Crystal	System	Theory	Remark	E − 0.25 E(perovskite SrTiO₃) − 0.75 E(perovskite CaHfO₃) [meV per formula unit]
perovskite-type SrTiO₃ in which calcium replaces 6 of the strontium atoms and hafnium replaces 6 of the titanium atoms in 8 formula units	one special quasirandom structure, stress-free	LDA	not checked against measurements; the perovskite cell's tilts and polarity may come from its cation order	105.7